Formula & Case & Method & Remark & Isotropic part of the ⁸⁹Y hyperfine tensor [MHz] & Anisotropic ⁸⁹Y hyperfine parameter b (A∥ = a + 2b) [MHz] \\
\hline
cubic Y$_{2}$O$_{3}$ & fluorine incorporated on the oxygen sublattice (F$_\text{O}$), charge 0, spin 1/2, about C1 symmetry, nucleus: Y with 6 O at 2.24 to 2.37 Å, 3.67 Å from the atom with the most spin & r2SCAN on HSE06 geometries & hardly checked against measurements for such a metal; this charge is never the stable one; the orbital term is left out, and may be large; the isotropic part lacks core polarization & -18.5 & -2.92 \\